First-principles data

CdNbVO<sub>6</sub> (Amm2) by HSE06 hybrid DFT -> mean distance from Nb to its nearest neighbour 1.774 Å